DFT results

We ran PBEsol at r²SCAN's lattice on a nearest-neighbor H(i)–Ag(Zn) pair in zinc-blende ZnS in F-43m (charge 0, C3v symmetry, local vibrational mode: the 2nd highest of 4, a bend or wag of H across its bond to S, 2-fold degenerate) and found that its harmonic wavenumber for a supercell of 64 lattice sites with single-k-point sampling is 527 cm^-1.
We ran DFT-PBEsol on the band of the W-C stretch of C bonded to O and W (2 modes per cell) at the reacting site before the step W(CO)5* → W(CO)4* + CO* (earlier: W(CO)6 dissociates at its bond to CO) on bare ruthenium (0001) substrate (1.0 nm² supercell) (remark: such values missed their lab check in r2SCAN+rVV10) and found that its intensity-weighted mean harmonic frequency is 402 cm^-1.